Neutral Te_i in rhombohedral MgCd6Se6Te (R3m) (42-atom cell, from the pure elements) was studied in DFT-PBEsol, where its energy of formation equals 1.7 eV. Within DFT-PBEsol, tetragonal LaAu4 (I4/mmm) is found to have an enthalpy of formation of -0.5 eV atom⁻¹. Within r2SCAN+D3(BJ), Cs_Ba (7-fold site) in orthorhombic Ba3VO6 (Cmc21) (8.33% Cs) is found to have a largest atomic spin magnetic moment of 0.680 μ_B. Hg substituting for Al in hcp Al (P63/mmc) (1 in 48) was studied in mBEEF, where its DOS near E_F (about ±0.4 eV) equals 0.419 states/eV per atom. Within MS-B86bl, tetragonal NbIr4Al5 (P4/mmm) is found to have a DOS near E_F (about ±0.2 eV) of 0.241 states/eV per atom. Within SCAN+rVV10, monoclinic CsFeI2Br (C2/m) (remark: doubtful: it includes the strain energy of another functional's geometry) is found to have an enthalpy of formation of -1.2 eV atom⁻¹. the monoclinic PdAgO2 (1 0 0) surface (C2/m) (5.7 Å film) was studied in DFT-HSE06, where its calculated direct band gap equals 1.495 eV. Within DFT-r2SCAN, TiCrMnAl (F-43m) (remark: doubtful) is found to have a V/N of 14 Å3/atom. the tetragonal MnRh5In4 (1 0 1) surface (P4/mmm) (6.2 Å film) was studied in DFT-HSE06, where its calculated band gap equals 0.0 eV. Pd_Ag (site 1 of 2) in trigonal Ba2Ag (P31m) (1 in 9) was studied in MACE-MPA-0 (machine-learned potential), where its ΔE_sub equals -0.7 eV. tetragonal Ag2HgSiSe4 (I-42m) was studied in DFT-r2SCAN, where its V/N equals 26 Å3/atom. tetragonal Zr3AgZn2 (P4/mmm) was studied in DFT-r2SCAN, where its lattice parameter a equals 3.286 Å and its lattice parameter c equals 10.52 Å. Within SevenNet-0 (machine-learned potential), cubic Mo3Co (Pm-3n) is found to have an enthalpy of formation of 0.0 eV atom⁻¹. Pb substituting for Ge (site 2 of 3) in Y2CuNi3Ge4 (P-4m2) (1 in 12) was studied in DFT-PBEsol, where its ΔE_sub equals 1.9 eV. the tetragonal Sc5Ir4In (1 1 0) surface (P4/mmm) (8.8 Å film) was studied in DFT-r2SCAN, where its average nearest-neighbor distance equals 2.724 Å, its z_max − z_min of the slab's atomic positions equals 7.074 Å and its closest atom–atom distance equals 2.660 Å. The (10-10) surface of Mg2RuGa (P63/mmc) (11.2 Å film) was studied in optB88-vdW (remark: doubtful: it includes the strain energy of another functional's geometry), where its surface formation energy equals 1.6 J/m^2. Br_O (site 1 of 4) in monoclinic Ba2TiO4 (P21/c) (1 in 16) was studied in M05, where its calculated largest energy gap near the Fermi level equals 3.666 eV, its calculated E_LUMO − E_HOMO equals 2.411 eV, its net μ_spin per cell equals 1 μ_B and its largest atomic spin magnetic moment equals 0.583 μ_B. the orthorhombic Pt3Ni2Al (0 1 0) surface (Cmmm) (5.8 Å film) was studied in DFT-HSE06, where its calculated band gap equals 0.0 eV. NaTiAlTaO6 (R3) was studied in SevenNet-0 (machine-learned potential), where its Voigt–Reuss–Hill shear modulus equals 58.52 GPa, its aggregate Young's modulus Y (VRH) equals 150.1 GPa, its maximum phonon frequency at Γ (simulation cell) equals 726.3 1/cm, its mixing enthalpy with respect to R-3 NaAl2TaO6 and R-3 NaTi2TaO6 equals 4.419 meV/atom, its Poisson's ratio ν_H in the Hill approximation equals 0.282 and its v_L (polycrystal) equals 6.057 km s⁻¹. Within DFT-PBEsol, neutral Cu_Au in tetragonal Pd5Au2Cu (I4/mmm) (32-atom cell, from the pure elements) is found to have an energy of formation of 0.1 eV. Ti5Nb2 (C2/c) was studied in DFT-PBEsol, where its enthalpy of formation equals 0.1 eV atom⁻¹. The (100) surface of Hf2Sn (I4/mcm) (13.6 Å film) was studied in DFT (LDA) (remark: doubtful), where its DOS near E_F (about ±0.2 eV) equals 0.637 states/eV per atom. Sc substituting for Al in 2H-CuAlO2 (P63/mmc) (1 in 8) was studied in HSE12, where its calculated largest energy gap near the Fermi level equals 3.957 eV and its calculated E_LUMO − E_HOMO equals 3.957 eV. Within r2SCAN+rVV10, the (11-20) surface of Hf2PSe (R3m) (3.6 Å film) (remark: doubtful) is found to have a DOS near E_F (about ±0.2 eV) of 0.381 states/eV per atom. Within HSEsol, the (010) surface of BaCuBiSe3 (P21/m) (10.4 Å film) is found to have a calculated direct band gap of 1.587 eV. Within DFT-PBEsol, the trigonal Ba2SeH2 (10-11) surface (P-3m1) (17.3 Å film) is found to have a conduction band minimum below the vacuum level of 0.8 eV. Within r2SCAN+D3(BJ)-ATM, La_Hf in rhombohedral HfNb3O6 (R-3) (1 in 4) is found to have a net μ_spin per cell of 1 μ_B and a largest atomic spin magnetic moment of 0.120 μ_B. Within HSE12s, the monoclinic Ca2Ir2InSn3 (0 1 0) surface (Cm) (6.5 Å film) (remark: doubtful) is found to have a DOS near E_F (about ±0.2 eV) of 0.575 states/eV per atom. Ti8Al2C3N3 (P-3m1) was studied in DFT-PBEsol, where its enthalpy of formation equals -1.2 eV atom⁻¹. Ag substituting for In (site 2 of 3) in La2RhIn8 (P4/mmm) (12.5% Ag) was studied in DFT-r2SCAN (remark: doubtful: the average over energy may be far from the value at the Fermi level itself, and can even change the other way), where its DOS near E_F (about ±0.4 eV) equals 0.415 states/eV per atom. Within PET-OMat-S (machine-learned potential), Fe2Ge8As3P5 (P1) is found to have a Voigt–Reuss–Hill shear modulus of 60.17 GPa, an aggregate Young's modulus Y (VRH) of 145.4 GPa, a maximum phonon frequency at Γ (simulation cell) of 383.6 1/cm, a Poisson's ratio ν_H in the Hill approximation of 0.208, a v_L (polycrystal) of 5.536 km s⁻¹ and a shear sound speed (polycrystalline) of 3.361 km s⁻¹. RhPtPd2Ga2 (Pmc21) was studied in DFT-PBEsol, where its V/N equals 14 Å3/atom.